First-principles data

Task: estimate the PBE result for tetragonal Sr2CaTi2O7 (#107) (+0.75% [001] uniaxial strain).
Answer: hole effective mass mh* harmonically averaged over directions 1.364 m0, ΔE vs. the undeformed cell 0.406 meV/atom and uniaxial stress (+ tensile, − compressive) 1.519 GPa

Q: What does PBE give for monoclinic HfO2 (P21/c) (+1% biaxial strain in the (010) plane, other dimensions held)?
A: The hole effective mass mh* harmonically averaged over directions is 2.311 m0.